{"formula": "monoclinic Ag₂Au₆Zn₃", "sg": "C2/m", "xc": "r2SCAN meta-GGA", "Ag 4d electron count per atom (filled states)": 9.9, "band center ε_4d − EF of occupied Ag states [eV]": -4.92, "Au 5d electron count per atom (filled states)": 9.8, "band center ε_5d − EF of occupied Au states [eV]": -4.68, "Zn 3d electron count per atom (filled states)": 10, "band center ε_3d − EF of occupied Zn states [eV]": -7.74}